r2SCAN+rVV10 run on I₆InScSn [P312, No. 149] finished: distance to the next valence band = 0.76 eV
r2SCAN+rVV10 run on Fr₂H₂Po [C2/c, No. 15] finished: distance to the next valence band = 0.00 eV
r2SCAN meta-GGA run on BaC2O2N2 [R-3c] finished: distance to the next valence band = 0.00 eV
r2SCAN meta-GGA run on sodium aluminum molybdate [C2/c, No. 15] finished: distance to the next valence band = 0.00 eV
r2SCAN+rVV10 run on C₄H₈ClLiO₂ [P2₁2₁2₁, No. 19] finished: distance to the next valence band = 0.00 eV
r2SCAN meta-GGA run on RbPbBiO3 [P21/m] finished: distance to the next valence band = 0.48 eV
r2SCAN meta-GGA run on T-yttrium tantalate finished: distance to the next valence band = 0.00 eV
r2SCAN meta-GGA run on BaFKO [R3m, No. 160] finished: distance to the next valence band = 0.13 eV
r2SCAN meta-GGA run on Cs₂Mo₇O₂₂ [C2/c, No. 15] finished: distance to the next valence band = 0.00 eV
r2SCAN+rVV10 run on K₂S₅Sn₂ [C2/c, No. 15] finished: distance to the next valence band = 0.13 eV
r2SCAN meta-GGA run on Mg3Si6P8 [P4332] finished: distance to the next valence band = 0.00 eV
r2SCAN+rVV10 run on Cl₈Ga₂Ge [C2/m, No. 12] finished: distance to the next valence band = 0.77 eV
r2SCAN meta-GGA run on AgLi₂PaS₄ [P2/m, No. 10] finished: distance to the next valence band = 0.44 eV
r2SCAN+rVV10 run on C₁₆H₁₈ClNO₂S [P-1, No. 2] finished: distance to the next valence band = 0.22 eV
r2SCAN+rVV10 run on GeInSe₃ [P-31m, No. 162] finished: distance to the next valence band = 0.09 eV
r2SCAN+rVV10 run on AuBr₂Cl₂K [C2/c, No. 15] finished: distance to the next valence band = 0.00 eV